{"formula": "Al₄PtRu", "sg": "R3̄m", "xc": "PET-OMAD-S (machine-learned potential)", "remark": "without LO-TO splitting", "highest optical phonon frequency at Γ [cm^-1]": 308}
{"formula": "Mo₃V", "sg": "Fm3̄m", "xc": "PBEsol", "remark": "without LO-TO splitting", "highest optical phonon frequency at Γ [cm^-1]": 279}
{"formula": "Ni₄Pt₄CoFe", "sg": "P4mm", "xc": "PBEsol", "remark": "without LO-TO splitting", "highest optical phonon frequency at Γ [cm^-1]": 276}
{"formula": "CuI₂Br", "sg": "P2₁/m", "xc": "PET-MAD-S 1.6 (machine-learned potential)", "remark": "without LO-TO splitting", "highest optical phonon frequency at Γ [cm^-1]": 162}
{"formula": "Sn₂Ni₃Au₂", "sg": "R3̄m", "xc": "PBEsol", "remark": "without LO-TO splitting", "highest optical phonon frequency at Γ [cm^-1]": 239}
{"formula": "PtCa₂As₂", "sg": "C2/m", "xc": "PBEsol", "remark": "without LO-TO splitting", "highest optical phonon frequency at Γ [cm^-1]": 264}
{"formula": "TaTiGe", "sg": "I4/mmm", "xc": "PET-OMat-S (machine-learned potential)", "remark": "without LO-TO splitting", "highest optical phonon frequency at Γ [cm^-1]": 250}
{"formula": "Nb3MoAl2C2", "sg": "P3m1", "xc": "PET-OMat-S (machine-learned potential)", "remark": "without LO-TO splitting", "highest optical phonon frequency at Γ [cm^-1]": 632}